Calculated properties

Within r²SCAN-D4//PBE0-D3(BJ), the gas-phase reaction BCl3(NMe3) → BCl3 + NMe3 (remark: this method missed its lab check) is found to have a DH_298 (bond dissociation enthalpy) of 120.5 kJ/mol.
the gas-phase reaction Cu(nacnac)(PF3) → Cu(nacnac) + PF3 (nacnac: N,N'-dimethyl-2,4-pentanediiminato) was studied in ωB97M(2)//PBE0-D3(BJ) (remark: this method missed its lab check), where its DH_298 (bond dissociation enthalpy) equals 138.8 kJ/mol.